First-principles data

[r2SCAN+U] VTi2AlO6 (P1): modulus of elasticity in shear = 94.2 GPa, modulus of elasticity in tension = 247 GPa, ν = 0.31, volumetric mass density = 4.48 g/cm3, bulk modulus = 215 GPa, universal anisotropy index A^U = 0.19
[r2SCAN+rVV10] BaSrZnP2 (Cmc21): modulus of elasticity in shear = 28.6 GPa, modulus of elasticity in tension = 71.8 GPa, ν = 0.26, volumetric mass density = 4.41 g/cm3, bulk modulus = 47.3 GPa, universal anisotropy index A^U = 0.85
[r²SCAN] GaZnZr4 (P4/mcc): modulus of elasticity in shear = 34.0 GPa, modulus of elasticity in tension = 92.3 GPa, ν = 0.36, volumetric mass density = 6.84 g/cm3, bulk modulus = 106 GPa, universal anisotropy index A^U = 2.3
[r²SCAN] CuLi6B4O10 (P1): modulus of elasticity in shear = 38.7 GPa, modulus of elasticity in tension = 96.4 GPa, ν = 0.24, volumetric mass density = 2.63 g/cm3, bulk modulus = 45.4 GPa, universal anisotropy index A^U = 4.6
[r²SCAN] CaBiRh2O6 (R3): modulus of elasticity in shear = 63.4 GPa, modulus of elasticity in tension = 167 GPa, ν = 0.32, volumetric mass density = 7.69 g/cm3, bulk modulus = 139 GPa, universal anisotropy index A^U = 1.2
[r²SCAN] Pd3Ti3GeSi2 (P-62m): modulus of elasticity in shear = 76.3 GPa, modulus of elasticity in tension = 199 GPa, ν = 0.31, volumetric mass density = 7.24 g/cm3, bulk modulus = 170 GPa, universal anisotropy index A^U = 0.38
[r²SCAN] AuCuSe2S2 (P2_1/m): modulus of elasticity in shear = 25.6 GPa, modulus of elasticity in tension = 64.2 GPa, ν = 0.25, volumetric mass density = 6.37 g/cm3, bulk modulus = 35.1 GPa, universal anisotropy index A^U = 2.3
[r²SCAN] Heusler MnRu2Ge: modulus of elasticity in shear = 127 GPa, modulus of elasticity in tension = 324 GPa, ν = 0.27, volumetric mass density = 10.3 g/cm3, bulk modulus = 237 GPa, universal anisotropy index A^U = 0.10
[r²SCAN] Ga2Ta4CN (P-3m1): modulus of elasticity in shear = 116 GPa, modulus of elasticity in tension = 296 GPa, ν = 0.28, volumetric mass density = 13.3 g/cm3, bulk modulus = 223 GPa, universal anisotropy index A^U = 0.23
[r²SCAN] Ga4ZnCo5 (P4/mmm): modulus of elasticity in shear = 95.0 GPa, modulus of elasticity in tension = 238 GPa, ν = 0.25, volumetric mass density = 9.07 g/cm3, bulk modulus = 159 GPa, universal anisotropy index A^U = 0.54
[r²SCAN] ThSi (Pnma): modulus of elasticity in shear = 36.8 GPa, modulus of elasticity in tension = 98.2 GPa, ν = 0.33, volumetric mass density = 8.86 g/cm3, bulk modulus = 97.5 GPa, universal anisotropy index A^U = 3.1; vs lab value: density = 8.92 g/cm³ (theoretical density)
[r²SCAN] Ca4HoO10B3 (Cm): modulus of elasticity in shear = 45.4 GPa, modulus of elasticity in tension = 120 GPa, ν = 0.32, volumetric mass density = 3.88 g/cm3, bulk modulus = 111 GPa, universal anisotropy index A^U = 0.42
[r²SCAN] CuSbF7 (Imma): modulus of elasticity in shear = 10.9 GPa, modulus of elasticity in tension = 27.3 GPa, ν = 0.25, volumetric mass density = 3.75 g/cm3, bulk modulus = 9.1 GPa, universal anisotropy index A^U = 5.5
[r²SCAN] YGe2NbO8 (I-4m2): modulus of elasticity in shear = 84.8 GPa, modulus of elasticity in tension = 223 GPa, ν = 0.31, volumetric mass density = 5.29 g/cm3, bulk modulus = 195 GPa, universal anisotropy index A^U = 1.3
[r²SCAN] Ag7Cu (P4/mmm): modulus of elasticity in shear = 30.3 GPa, modulus of elasticity in tension = 83.2 GPa, ν = 0.37, volumetric mass density = 10.3 g/cm3, bulk modulus = 108 GPa, universal anisotropy index A^U = 1.4
[r2SCAN+U] ilmenite-type MnNiO3: modulus of elasticity in shear = 109 GPa, modulus of elasticity in tension = 277 GPa, ν = 0.28, volumetric mass density = 5.67 g/cm3, bulk modulus = 205 GPa, universal anisotropy index A^U = 0.04